Simulation summary

Cu$_{2}$Fe$_{5}$(PO$_{4}$)$_{6}$ in P-1, triclinic was studied in r2SCAN+U, where its minimum P–O interatomic distance equals 1.50 Å, its minimum Fe–O interatomic distance equals 1.86 Å and its minimum Cu–O interatomic distance equals 1.92 Å.

RbFeVSe$_{3}$ in P2$_{1}$/m, monoclinic was studied in r2SCAN, where its minimum Fe–Se interatomic distance equals 2.38 Å, its minimum V–Se interatomic distance equals 2.57 Å and its minimum Rb–Se interatomic distance equals 3.37 Å.

AgSeS$_{5}$ in P-1, triclinic was studied in r2SCAN+rVV10, where its shortest S–S bond length equals 2.02 Å, its minimum Se–S interatomic distance equals 2.25 Å, its minimum Ag–S interatomic distance equals 2.43 Å and its minimum Ag–Se interatomic distance equals 2.55 Å.

Within r2SCAN, V$_{4}$Rh$_{3}$Pt in Pmma, orthorhombic is found to have a minimum V–Rh interatomic distance of 2.63 Å and a minimum V–Pt interatomic distance of 2.67 Å.

Within r2SCAN, UPu$_{2}$S$_{5}$ in Pnma, orthorhombic is found to have a minimum U–S interatomic distance of 2.66 Å and a minimum Pu–S interatomic distance of 2.88 Å.

Na3Bi2USe6 in C2/m was studied in r2SCAN+rVV10, where its minimum Bi–Se interatomic distance equals 2.95 Å, its minimum U–Se interatomic distance equals 2.95 Å and its minimum Na–Se interatomic distance equals 2.99 Å.

LaZrFe$_{10}$ in Pmmm, orthorhombic was studied in r2SCAN, where its shortest Fe–Fe bond length equals 2.45 Å, its minimum Zr–Fe interatomic distance equals 2.86 Å and its minimum La–Fe interatomic distance equals 2.95 Å.

SrCa(CO$_{3}$)$_{2}$ in C2/c, monoclinic was studied in r2SCAN, where its minimum C–O interatomic distance equals 1.28 Å, its minimum Ca–O interatomic distance equals 2.34 Å and its minimum Sr–O interatomic distance equals 2.58 Å.